- LaNiRhGaSn (P4/nmm, No. 129), 119Sn Mössbauer effect: r²SCAN isomer shift against CaSnO3 or SnO2 (Sn) 1.72 mm/s, quadrupole splitting (Sn) 0.36 mm/s, field gradient Vzz (Sn) -4.30 ×10²¹ V/m², field gradient's asymmetry (Sn) 0.00
- FrHI4 (P-1, No. 2): r2SCAN+rVV10 field gradient Vzz (Fr) -4.49 ×10²¹ V/m², field gradient's asymmetry (Fr) 0.44, field gradient Vzz (H) 1.01 ×10²¹ V/m², field gradient's asymmetry (H) 0.03, quadrupole coupling size (H) 0.070 MHz, highest NQR line (H) 0.053 MHz
- KLiMnI4 (I-4, No. 82): r2SCAN+U+rVV10 shifted to the HSE06 gap onset of direct absorption at 1 per μm 4.12 eV, calculated onset above band gap 0.08 eV, onset of direct absorption at 10 per μm 4.78 eV, direct absorption at 589 nm 0.00 per μm, efficiency of an ideal solar cell 0.5 μm thick by direct absorption 0.0 %
- MgHfCo2 (P4/mmm, No. 123): r²SCAN absorption of a small sphere in water (400 to 700 nm) 14 μm²/μm³, absorption of a small sphere in water (700 to 1350 nm) 3.8 μm²/μm³
- KAlTi2O6 (C2/c, No. 15): r²SCAN electron density of states mass 7.0 m_e, effective density of conduction states at 300 K 4.6e+20 per cm³, distance to the next conduction band 0.36 eV, hole mass 4.0 m_e, hole density of states mass 7.5 m_e, effective density of valence states at 300 K 5.1e+20 per cm³
- HgBi2 (C2/c, No. 15): r2SCAN+rVV10 states at Fermi level with spin-orbit coupling 0.41 per eV per atom
- Ni2GaSi3 (C2221, No. 20): r²SCAN nearest neighbours (Ni–Si) 2.37 Å, nearest neighbours (Ni–Ga) 2.38 Å
- ScCo4Sn4Ge2 (I-42m, No. 121): r²SCAN (remark: metallic, and in good metals electrons carry most of the heat) bulk over shear modulus 2.07, longitudinal sound speed 5.07 km/s, transverse sound speed 2.75 km/s, mean sound speed 3.06 km/s, Debye temperature 355 K, minimum lattice thermal conductivity 0.89 W/(m K)
- Ag3Au3Sn2 (C2/m): r²SCAN field gradient Vzz (Sn) -11.6 ×10²¹ V/m², field gradient's asymmetry (Sn) 0.04
- CaNiZn (Imma, No. 74): r²SCAN permittivity at 633 nm (ε1) -5.5, permittivity at 633 nm (ε2) 14
- MgIrPdGa (Pmmm, No. 47): r²SCAN formation energy -0.6 eV/atom
- BaRh6B4 (P6/mmm, No. 191): r²SCAN field gradient Vzz (Ba) 19.6 ×10²¹ V/m², field gradient's asymmetry (Ba) 0.00, quadrupole coupling size (Ba) 112 MHz, highest NQR line (Ba) 56.0 MHz, field gradient Vzz (Rh) 4.04 ×10²¹ V/m², field gradient's asymmetry (Rh) 0.70